hexagonal HfZr (P-6m2, hexagonal), +3% (0001) biaxial strain
functional: SevenNet-l3i5 (machine-learned potential)
lowest optical-branch frequency at the BZ center (negative for an imaginary mode): 76.64 1/cm

C7H10N2O2 (P-1), at 6 GPa
functional: PET-MAD-S 1.6+D3(BJ) (machine-learned potential)
lowest optical-branch frequency at the BZ center (negative for an imaginary mode): 103.7 1/cm

C4H12AgN2O6 (C2/c)
functional: rVV10
lowest optical-branch frequency at the BZ center (negative for an imaginary mode): 49.83 1/cm

monoclinic Na4IrS4 (C2/m, monoclinic)
functional: HSE06
remark: not the ground state
lowest optical-branch frequency at the BZ center (negative for an imaginary mode): -219.8 1/cm

2H-cadmium(II) iodide
functional: r2SCAN+rVV10
lowest optical-branch frequency at the BZ center (negative for an imaginary mode): 57.61 1/cm

tetragonal ScZr4TiPb4 (P4/m, tetragonal)
functional: PBEsol
lowest optical-branch frequency at the BZ center (negative for an imaginary mode): 59.15 1/cm

C2As4O4Se3 (C2/c)
functional: r2SCAN+D4
lowest optical-branch frequency at the BZ center (negative for an imaginary mode): -34.09 1/cm

monoclinic C8H28F10N4O2Ti2 (P21/c, monoclinic)
functional: PBEsol
remark: not the ground state
lowest optical-branch frequency at the BZ center (negative for an imaginary mode): 45.01 1/cm

cubic Zr4AsP3 (Pm-3m, cubic)
functional: PBEsol
lowest optical-branch frequency at the BZ center (negative for an imaginary mode): 88.04 1/cm

Hg3SnTe3S (Cm)
functional: PET-OMAD-S (machine-learned potential)
lowest optical-branch frequency at the BZ center (negative for an imaginary mode): -57.04 1/cm

trigonal Ga6NAs5 (P3m1, trigonal)
functional: PET-OMat-S (machine-learned potential)
lowest optical-branch frequency at the BZ center (negative for an imaginary mode): 36.48 1/cm

Cd5ZnSTe5 (Pmm2)
functional: PET-OMat-S (machine-learned potential)
lowest optical-branch frequency at the BZ center (negative for an imaginary mode): 27.24 1/cm